DFT results

HSE gives a Zr5RuCo4(110) slab (space group P4/mmm) (4.5 Å thick film) (remark: doubtful) a spin polarisation near the Fermi level of -25.37 %.

HSE predicts that Ru(Ti) in Cu3Au-type TiPt3 (1-in-8 replacement) has a spin polarisation near the Fermi level of -20.95 %, a net spin moment of the cell of 4.878 μB and a largest spin moment on one atom of 2.984 μB.

MS1 predicts that neutral V(Ca) in CaFe2SiP (space group I4mm) (cell size N_atoms = 25) has a spin polarisation near the Fermi level of -3.94 % and a largest spin moment on one atom of 1.370 μB.

r2SCAN+rVV10 predicts that the (101) surface of Ru2Co2CuAl5 (space group P4/mmm) (11.6 Å film) (remark: doubtful) has a spin polarisation near the Fermi level of -8.86 %.

r²SCAN predicts that W(Cr) in CrMn2Ni (space group P4/mmm) (1-in-8 replacement) (remark: doubtful: the average over energy may be far from the value at the Fermi level itself, and can even change the other way) has a spin polarisation near the Fermi level of -7.76 %.

HSE gives a MnCo3Al4(110) slab (space group P4/mmm) (4.0 Å thick film) (remark: doubtful) a spin polarisation near the Fermi level of 5.86 %.

optB88-vdW predicts that a Mn2Au3Al(110) slab (space group P4mm) (7.1 Å thick film) (remark: doubtful) has a spin polarisation near the Fermi level of -22.33 %.

r²SCAN gives neutral Mg(Eu) in EuMg2Sb2 (space group P-3m1) (cell size N_atoms = 30) a spin polarisation near the Fermi level of 97.63 %, a net spin moment of the cell of 35 μB and a largest spin moment on one atom of 6.586 μB.

r2SCAN+D3(BJ)-ATM gives neutral v(Sr) (site 2 of 2) in Sr4MoVO8 (space group Cmmm) (cell size N_atoms = 28) (remark: doubtful) a spin polarisation near the Fermi level of 54.55 % and a net spin moment of the cell of 3.271 μB.

HSE predicts that a Co2PtNi3(0001) slab (space group R-3m) (12.4 Å thick film) (remark: doubtful: the cells may be in different spin or electronic states, so their differences needn't come from the stated change) has a spin polarisation near the Fermi level of -21.48 % and a largest spin moment on one atom of 2.216 μB.

vdW-DF2 predicts that Co(Pd) (next to 8 Pd and 4 Sc) in ScHfPd6 (space group P4/mmm) (1-in-24 replacement) has a spin polarisation near the Fermi level of -30.03 %, a net spin moment of the cell of 1.385 μB and a largest spin moment on one atom of 1.419 μB.

GGA-PBEsol predicts that a CoPt2Pd(110) slab (space group P4/mmm) (3.8 Å thick film) (remark: doubtful) has a spin polarisation near the Fermi level of -38.31 %.

r²SCAN predicts that Cd substituting for Cu in CuAl2O4 (space group I41/amd) (1 in 4) has a spin polarisation near the Fermi level of -90.32 %, a net spin moment of the cell of 3 μB and a largest spin moment on one atom of 0.720 μB.

GGA-PBEsol gives Pd(Ni) in RhCo3Ni2Al6 (space group Fmmm) (1-in-4 replacement) (remark: doubtful) a spin polarisation near the Fermi level of -0.56 % and a net spin moment of the cell of 1.875 μB.

r²SCAN gives neutral C(i) in Zr2FePd9 (space group P4/mmm) (cell size N_atoms = 24) a spin polarisation near the Fermi level of -43.46 % and a net spin moment of the cell of 7.31 μB.

GGA-PBEsol gives a FeZn2(110) slab (space group Cmcm) (10.2 Å thick film) (remark: doubtful) a spin polarisation near the Fermi level of -0.55 %.